Relaxed structures from a DFT study of interstitial H at the Sb core of the 30° Shockley partial in AlSb (F-43m)

They can include metastable forms and reference structures, such as a clean host or a free molecule. Learned potentials proposed many of the starting structures, and made any amorphous part.

The defect in the dipole's cell (Al288HSb288), relaxed in r2SCAN:
577
Lattice="23.3494 -21.4254 1.0394 22.1577 21.4254 -0.9375 0 0 17.4789" pbc="T T T"
Sb 13.613 10.25 -0.401
Al 16.153 11.131 -0.265
Al 31.299 11.164 -0.334
Sb 18.728 6.683 -0.214
Sb 26.313 6.675 -0.18
Al 21.257 7.564 -0.178
Al 28.828 7.566 -0.239
Sb 21.231 10.241 -0.193
Sb 28.795 10.24 -0.245
Al 23.757 11.129 -0.189
Sb 16.181 13.813 -0.235
Sb 23.764 13.807 -0.15
Al 18.72 14.697 -0.158
Al 26.285 14.702 -0.187
Al 18.792 4.007 -0.141
Al 26.387 4.002 -0.119
Sb 18.789 17.375 -0.063
Sb 26.327 17.379 -0.101
Al 16.461 0.448 0.029
Al 24.004 0.437 0.039
Al 21.327 18.281 -0.036
Sb 13.971 -0.469 0.091
Al 14.101 -3.138 0.279
Al 29.271 -3.118 0.253
Sb 31.912 -7.564 0.421
Sb 11.617 -4.069 0.43
Sb 34.462 -3.912 0.416
Al 11.649 -6.729 0.464
Al 34.443 -6.617 0.523
Sb 9.133 -7.604 0.635
H 10.061 -0.6 0.742
Al 6.686 -3.137 0.765
Al 37.021 -3.069 0.91
Sb 6.837 -0.449 0.929
Al 4.354 0.468 1.024
Sb 44.876 -0.463 1.186
Al 42.384 0.45 1.246
Sb 4.626 3.136 1.319
Sb 37.192 -0.409 1.376
Al 7.198 3.998 1.391
Sb 7.247 6.683 1.497
Al 37.578 4.079 1.618
Sb 37.623 6.74 1.658
Al 9.797 7.542 1.697
Sb 12.428 3.078 1.835
Sb 35.072 3.257 1.811
Al 32.588 7.631 1.803
Sb 32.567 10.292 1.826
Al 12.344 11.17 1.76
Sb 14.908 6.682 1.867
Sb 30.096 6.686 1.937
Sb 17.43 10.247 1.933
Al 27.53 11.118 1.949
Al 14.958 4.002 1.952
Al 30.16 4.009 2.004
Sb 22.525 6.672 2.014
Al 17.444 7.567 1.957
Al 25.046 7.558 2.005
Sb 25.012 10.232 1.993
Al 19.963 11.131 1.989
Sb 19.981 13.81 2.028
Sb 27.518 13.788 1.986
Al 22.511 14.702 2.044
Sb 32.741 -0.455 2.117
Sb 20.072 3.114 2.065
Sb 27.655 3.11 2.069
Al 22.595 3.998 2.079
Sb 22.571 17.38 2.139
Al 25.1 18.289 2.11
Sb 25.305 -0.458 2.218
Al 20.211 0.443 2.225
Al 27.815 0.437 2.18
Sb 17.695 -0.445 2.256
Al 12.791 0.454 2.29
Sb 20.398 -18.296 2.398
Al 22.92 -17.39 2.361
Sb 22.994 -14.714 2.445
Al 22.993 -6.688 2.447
Sb 22.93 -4.014 2.371
Al 17.858 -3.117 2.389
Al 25.452 -3.129 2.379
Sb 10.388 -0.652 2.425
Al 17.974 -13.803 2.506
Al 25.523 -13.822 2.457
Sb 17.98 -11.132 2.53
Sb 25.549 -11.145 2.484
Al 28.084 -10.264 2.532
Al 20.496 -10.247 2.483
Sb 20.473 -7.573 2.461
Sb 28.075 -7.585 2.5
Al 15.41 -6.691 2.535
Sb 15.353 -4.017 2.473
Sb 30.565 -4.013 2.479
Al 33.09 -3.078 2.532
Al 30.607 -6.691 2.581
Al 35.052 0.718 2.623
Sb 33.168 -11.184 2.689
Al 12.925 -10.247 2.652
Sb 12.895 -7.575 2.661
Sb 35.715 -7.557 2.74
Al 10.392 -3.3 2.683
Al 7.871 -6.754 2.845
Sb 7.873 -4.097 2.925
Al 38.263 -6.703 2.979
Sb 38.322 -4.023 3.072
Al 40.884 -3.146 3.169
Sb 3.12 -0.452 3.216
Al 8.079 0.478 3.165
Al 0.616 0.455 3.292
Sb 41.142 -0.476 3.41
Al 38.646 0.397 3.516
Sb 8.477 3.109 3.601
Sb 38.803 3.097 3.752
Sb 11.07 6.615 3.921
Al 36.364 7.626 3.852
Al 11.068 3.909 3.956
Al 33.87 4.184 4.005
Sb 33.829 6.823 3.995
Al 13.605 7.55 4.029
Sb 13.61 10.247 3.971
Al 31.309 11.143 4.037
Al 28.832 7.571 4.127
Sb 28.797 10.242 4.125
Al 16.149 11.135 4.107
Sb 16.173 13.821 4.138
Sb 16.254 3.111 4.176
Sb 31.427 3.109 4.176
Al 18.787 4.001 4.232
Al 26.386 3.999 4.247
Sb 18.723 6.677 4.157
Sb 26.318 6.673 4.186
Al 21.253 7.561 4.193
Sb 21.229 10.238 4.176
Al 23.755 11.127 4.182
Sb 23.764 13.805 4.221
Al 18.714 14.699 4.215
Al 26.286 14.698 4.19
Al 31.523 0.412 4.327
Sb 23.874 3.109 4.272
Sb 18.776 17.378 4.318
Sb 26.332 17.377 4.276
Al 21.314 18.283 4.336
Sb 21.523 -0.452 4.399
Sb 29.024 -0.461 4.408
Al 16.424 0.446 4.442
Al 24.031 0.437 4.387
Sb 24.172 -18.29 4.538
Al 26.713 -17.391 4.55
Al 21.654 -3.124 4.542
Al 19.145 -17.399 4.597
Sb 26.787 -14.713 4.642
Al 21.735 -13.822 4.636
Sb 24.263 -7.58 4.64
Al 19.204 -6.687 4.642
Sb 19.142 -4.014 4.568
Sb 26.734 -4.025 4.585
Al 29.259 -3.124 4.629
Sb 13.907 -0.466 4.569
Sb 19.217 -14.72 4.674
Al 29.329 -13.831 4.712
Sb 21.755 -11.145 4.664
Sb 29.362 -11.146 4.731
Al 24.28 -10.256 4.665
Al 16.717 -10.248 4.722
Sb 16.691 -7.579 4.703
Al 26.792 -6.7 4.67
Al 14.1 -3.139 4.668
Sb 14.206 -11.14 4.806
Al 31.903 -10.257 4.849
Sb 31.916 -7.56 4.79
Sb 34.48 -3.909 4.78
Al 11.638 -6.715 4.879
Al 34.449 -6.616 4.889
Sb 11.607 -4.035 4.92
Sb 9.132 -7.618 5.014
Al 6.698 -3.157 5.156
Al 35.106 0.719 5.239
Al 37.06 -3.102 5.258
Sb 6.895 -0.475 5.35
Al 4.396 0.461 5.414
Sb 44.836 -0.459 5.557
Al 42.332 0.449 5.64
Sb 37.418 -0.476 5.722
Sb 4.628 3.134 5.694
Al 7.186 4.016 5.779
Al 37.603 4.082 5.948
Sb 7.244 6.695 5.871
Sb 37.63 6.742 6.013
Sb 35.113 3.235 6.135
Al 9.796 7.547 6.071
Al 12.342 11.172 6.13
Sb 12.394 3.039 6.223
Sb 14.896 6.66 6.241
Al 32.581 7.631 6.209
Sb 32.567 10.287 6.215
Al 14.94 3.973 6.33
Al 30.15 4.01 6.341
Sb 30.089 6.685 6.307
Al 17.434 7.555 6.328
Sb 17.424 10.236 6.3
Al 27.531 11.115 6.322
Sb 20.084 3.116 6.432
Sb 27.646 3.108 6.438
Al 22.604 4 6.447
Sb 22.529 6.674 6.382
Al 25.05 7.558 6.371
Sb 25.013 10.231 6.362
Al 19.958 11.122 6.358
Sb 19.979 13.801 6.395
Sb 27.518 13.785 6.363
Al 22.507 14.697 6.413
Sb 32.956 -0.394 6.474
Sb 22.564 17.374 6.503
Al 25.088 18.286 6.48
Sb 17.773 -0.457 6.589
Sb 25.275 -0.463 6.598
Al 20.268 0.446 6.572
Al 27.773 0.435 6.576
Al 22.913 -17.39 6.732
Sb 22.927 -4.017 6.74
Al 25.447 -3.133 6.749
Sb 20.387 -18.296 6.771
Sb 22.991 -14.713 6.815
Al 25.521 -13.819 6.826
Sb 20.471 -7.575 6.829
Al 22.991 -6.69 6.816
Sb 15.386 -4.041 6.831
Sb 30.589 -3.991 6.844
Al 17.884 -3.13 6.751
Al 12.65 0.412 6.8
Al 17.98 -13.801 6.869
Sb 17.981 -11.133 6.897
Sb 25.551 -11.14 6.854
Al 28.086 -10.258 6.907
Al 20.497 -10.247 6.851
Sb 28.084 -7.576 6.871
Al 15.431 -6.713 6.897
Al 30.618 -6.675 6.949
Al 33.12 -3.044 6.889
Al 12.941 -10.301 7.008
Sb 12.934 -7.646 7.003
Sb 33.167 -11.181 7.06
Sb 35.71 -7.555 7.113
Al 7.873 -6.76 7.224
Al 10.377 -3.267 7.201
Sb 7.866 -4.101 7.327
Al 38.256 -6.699 7.359
Sb 38.302 -4.016 7.468
Al 40.86 -3.134 7.547
Sb 3.098 -0.454 7.565
Al 0.609 0.461 7.636
Al 8.006 0.471 7.627
Sb 41.048 -0.455 7.815
Sb 10.38 -0.665 7.865
Al 38.542 0.477 7.966
Sb 8.459 3.109 7.979
Sb 38.781 3.152 8.135
Al 36.369 7.598 8.222
Al 11.056 3.916 8.335
Al 33.866 4.056 8.35
Sb 11.065 6.62 8.293
Sb 13.609 10.247 8.339
Sb 33.854 6.725 8.355
Al 13.602 7.55 8.399
Al 31.297 11.145 8.41
Sb 16.277 3.11 8.541
Sb 31.389 3.133 8.535
Sb 18.73 6.683 8.525
Al 28.827 7.558 8.501
Sb 21.229 10.24 8.546
Sb 28.792 10.23 8.497
Al 16.15 11.128 8.475
Sb 16.177 13.811 8.504
Al 31.602 0.47 8.617
Sb 23.877 3.108 8.644
Al 18.8 4.009 8.597
Al 26.389 4 8.619
Sb 26.312 6.672 8.559
Al 21.258 7.564 8.561
Al 23.754 11.126 8.552
Sb 23.756 13.802 8.592
Al 18.715 14.695 8.58
Al 26.277 14.695 8.562
Sb 29.094 -0.452 8.744
Sb 18.78 17.373 8.674
Sb 26.305 17.37 8.65
Al 21.315 18.281 8.7
Sb 21.517 -0.453 8.781
Al 24.019 0.436 8.77
Al 16.57 0.451 8.776
Sb 24.169 -18.288 8.906
Al 26.709 -17.387 8.923
Sb 19.148 -4.02 8.942
Al 21.657 -3.125 8.914
Sb 14.114 -0.494 8.862
Al 19.141 -17.39 8.972
Sb 19.213 -14.712 9.046
Sb 26.784 -14.71 9.01
Al 21.733 -13.819 9.006
Sb 21.755 -11.141 9.034
Al 24.28 -10.253 9.035
Sb 24.265 -7.576 9.009
Al 19.205 -6.693 9.015
Al 26.795 -6.693 9.039
Sb 26.741 -4.016 8.953
Al 14.142 -3.176 9.03
Al 29.269 -3.119 8.992
Al 29.329 -13.837 9.093
Sb 29.361 -11.15 9.105
Al 16.715 -10.262 9.093
Sb 16.694 -7.591 9.077
Sb 14.205 -11.166 9.182
Al 31.9 -10.257 9.221
Sb 31.911 -7.561 9.162
Al 11.689 -6.867 9.23
Sb 11.71 -4.24 9.246
Sb 34.462 -3.91 9.155
Al 34.443 -6.615 9.263
Sb 9.137 -7.627 9.386
Al 6.654 -3.136 9.532
Al 37.022 -3.067 9.648
Sb 6.716 -0.452 9.753
Al 4.26 0.48 9.806
Sb 44.857 -0.462 9.905
Al 42.369 0.453 9.975
Sb 37.193 -0.407 10.112
Sb 4.609 3.14 10.072
Al 7.188 3.989 10.172
Sb 7.242 6.676 10.251
Al 37.578 4.08 10.358
Sb 37.621 6.74 10.401
Al 9.791 7.543 10.446
Al 32.586 7.618 10.544
Al 12.342 11.17 10.5
Sb 12.442 3.065 10.571
Sb 35.071 3.256 10.551
Sb 14.911 6.678 10.606
Sb 32.571 10.276 10.568
Al 14.969 3.998 10.692
Al 30.159 4.003 10.745
Sb 30.094 6.678 10.678
Al 17.446 7.567 10.697
Al 25.05 7.561 10.744
Sb 17.428 10.246 10.672
Sb 25.015 10.234 10.733
Al 19.96 11.129 10.729
Al 27.534 11.12 10.69
Sb 27.527 13.791 10.727
Sb 10.445 -0.684 10.848
Sb 20.086 3.117 10.802
Sb 27.653 3.108 10.809
Al 22.604 4.003 10.817
Sb 22.53 6.676 10.753
Sb 19.973 13.807 10.768
Al 22.5 14.697 10.785
Sb 32.739 -0.454 10.858
Al 27.813 0.435 10.921
Sb 22.547 17.374 10.879
Al 25.068 18.284 10.854
Sb 17.786 -0.456 10.989
Sb 25.303 -0.458 10.96
Al 12.841 0.437 10.997
Al 20.274 0.449 10.961
Sb 20.391 -18.294 11.137
Al 22.912 -17.385 11.1
Sb 22.931 -4.013 11.113
Al 17.894 -3.129 11.126
Al 25.452 -3.129 11.119
Sb 22.989 -14.71 11.184
Al 17.974 -13.804 11.246
Al 25.519 -13.819 11.197
Sb 25.546 -11.142 11.224
Al 20.496 -10.247 11.223
Sb 20.473 -7.574 11.203
Sb 28.072 -7.584 11.242
Al 22.993 -6.688 11.187
Sb 15.4 -4.046 11.213
Sb 30.563 -4.012 11.219
Sb 17.979 -11.134 11.273
Al 28.081 -10.263 11.278
Al 15.436 -6.718 11.272
Al 30.605 -6.69 11.322
Al 33.089 -3.078 11.272
Sb 33.165 -11.183 11.43
Al 12.95 -10.323 11.394
Sb 12.951 -7.676 11.407
Al 10.426 -3.31 11.389
Al 35.052 0.718 11.363
Sb 35.713 -7.557 11.479
Al 7.88 -6.741 11.589
Al 38.261 -6.703 11.718
Sb 7.891 -4.08 11.668
Sb 38.319 -4.022 11.811
Al 40.88 -3.145 11.908
Al 8.168 0.396 11.897
Sb 3.018 -0.458 11.961
Al 0.542 0.465 12.032
Sb 41.141 -0.475 12.148
Al 38.644 0.399 12.256
Sb 8.513 3.05 12.337
Sb 38.799 3.099 12.495
Al 36.368 7.616 12.606
Al 11.088 3.902 12.699
Al 33.869 4.182 12.746
Sb 11.076 6.61 12.655
Sb 33.83 6.82 12.738
Sb 13.611 10.249 12.708
Al 13.608 7.552 12.766
Al 16.149 11.136 12.846
Al 31.309 11.142 12.774
Sb 16.274 3.115 12.911
Sb 31.427 3.107 12.917
Sb 18.731 6.683 12.895
Sb 26.319 6.674 12.927
Al 21.258 7.564 12.931
Al 28.832 7.569 12.867
Sb 21.231 10.24 12.915
Sb 28.798 10.24 12.864
Al 23.756 11.128 12.921
Sb 16.171 13.821 12.878
Al 26.282 14.7 12.924
Sb 23.875 3.11 13.014
Al 18.799 4.008 12.968
Al 26.386 3.999 12.988
Sb 23.762 13.804 12.958
Al 18.711 14.699 12.956
Sb 26.324 17.374 13.005
Al 16.5 0.449 13.14
Al 24.036 0.438 13.137
Al 31.521 0.411 13.069
Sb 18.768 17.378 13.059
Al 21.305 18.283 13.08
Sb 14.023 -0.47 13.228
Sb 21.531 -0.45 13.16
Sb 29.021 -0.46 13.151
Sb 24.155 -18.286 13.28
Al 19.141 -17.397 13.339
Al 26.698 -17.382 13.298
Sb 19.15 -4.015 13.321
Sb 26.731 -4.022 13.328
Al 21.66 -3.122 13.288
Sb 19.214 -14.718 13.417
Sb 26.78 -14.706 13.384
Al 21.732 -13.82 13.378
Sb 21.752 -11.143 13.407
Al 24.277 -10.255 13.406
Sb 24.26 -7.578 13.382
Al 19.208 -6.687 13.39
Al 26.789 -6.697 13.412
Al 14.118 -3.147 13.378
Al 29.257 -3.123 13.37
Al 29.328 -13.838 13.465
Sb 29.362 -11.151 13.475
Al 16.72 -10.251 13.469
Sb 16.697 -7.582 13.457
Sb 31.915 -7.561 13.53
Sb 34.48 -3.909 13.52
Sb 14.213 -11.154 13.573
Al 31.901 -10.257 13.591
Al 11.672 -6.779 13.578
Al 34.449 -6.616 13.63
Sb 11.659 -4.13 13.581
Sb 9.144 -7.621 13.747
Al 6.678 -3.127 13.883
Al 37.06 -3.102 14
Sb 6.78 -0.446 14.043
Al 35.109 0.718 13.979
Al 4.308 0.472 14.125
Sb 44.814 -0.459 14.314
Al 42.316 0.449 14.389
Sb 4.624 3.134 14.427
Sb 37.422 -0.476 14.465
Al 7.211 3.963 14.516
Sb 7.252 6.657 14.607
Al 37.603 4.083 14.697
Sb 37.63 6.743 14.769
Al 9.797 7.537 14.806
Sb 12.439 3.054 14.943
Sb 35.114 3.234 14.877
Al 32.581 7.636 14.949
Al 12.342 11.17 14.869
Sb 10.287 -0.612 14.963
Sb 14.91 6.677 14.975
Sb 30.089 6.688 15.047
Sb 17.43 10.245 15.039
Sb 32.567 10.293 14.954
Al 14.958 3.995 15.06
Al 30.149 4.012 15.082
Sb 22.53 6.676 15.122
Al 17.444 7.566 15.065
Al 25.051 7.562 15.111
Sb 25.017 10.236 15.101
Al 19.963 11.128 15.097
Al 27.535 11.125 15.058
Sb 19.981 13.805 15.134
Sb 27.528 13.796 15.093
Sb 32.957 -0.394 15.214
Sb 20.082 3.118 15.174
Sb 27.646 3.11 15.179
Al 22.602 4.001 15.189
Al 22.509 14.699 15.151
Sb 22.567 17.376 15.242
Al 25.092 18.287 15.212
Sb 25.272 -0.461 15.349
Sb 17.751 -0.448 15.349
Al 20.252 0.448 15.327
Al 27.771 0.436 15.321
Al 12.665 0.397 15.36
Sb 20.38 -18.296 15.513
Al 22.905 -17.388 15.475
Sb 22.925 -4.015 15.489
Al 17.873 -3.121 15.494
Al 25.445 -3.131 15.493
Sb 22.988 -14.711 15.556
Al 17.979 -13.799 15.615
Al 25.518 -13.816 15.569
Sb 17.98 -11.13 15.647
Sb 25.55 -11.138 15.594
Al 28.085 -10.255 15.645
Al 20.496 -10.245 15.597
Sb 20.469 -7.572 15.579
Sb 28.084 -7.574 15.61
Al 15.423 -6.696 15.64
Al 22.989 -6.688 15.561
Sb 15.373 -4.023 15.575
Sb 30.589 -3.99 15.584
Al 33.12 -3.044 15.629
Al 30.619 -6.674 15.689
Al 10.378 -3.132 15.724
Sb 33.167 -11.188 15.797
Al 12.937 -10.28 15.764
Sb 12.924 -7.622 15.763
Sb 35.709 -7.557 15.852
Al 7.881 -6.729 15.946
Sb 7.897 -4.07 16.027
Al 38.255 -6.7 16.1
Sb 38.302 -4.017 16.209
Al 8.197 0.404 16.23
Al 40.861 -3.135 16.292
Sb 3.091 -0.455 16.311
Al 0.604 0.46 16.388
Sb 41.049 -0.458 16.569
Al 38.544 0.473 16.712
Sb 8.499 3.061 16.713
Sb 38.783 3.148 16.878
Al 11.073 3.912 17.047
Sb 11.075 6.617 17.026
Al 36.364 7.617 16.971
Al 33.867 4.061 17.09
Sb 33.854 6.731 17.096
Al 13.608 7.554 17.133
Sb 16.265 3.116 17.28
Sb 31.391 3.136 17.275
Al 31.605 0.472 17.356
Sb 23.873 3.109 17.386
Sb 21.494 -0.451 17.537
Sb 29.098 -0.451 17.484
Sb 24.171 -18.288 17.643
Al 19.142 -17.392 17.716
Al 26.712 -17.386 17.655
Sb 26.787 -14.71 17.749
Al 21.734 -13.819 17.749
Sb 19.131 -4.01 17.691
Sb 26.743 -4.016 17.693
Al 21.645 -3.123 17.659
Sb 19.214 -14.714 17.788
Al 29.334 -13.841 17.817
Sb 29.363 -11.154 17.838
Sb 21.757 -11.142 17.776
Al 24.281 -10.253 17.776
Al 16.709 -10.247 17.838
Sb 16.68 -7.575 17.825
Sb 24.267 -7.576 17.75
Al 19.195 -6.684 17.76
Al 26.796 -6.692 17.779
Sb 14.196 -11.14 17.94
Al 31.902 -10.26 17.957
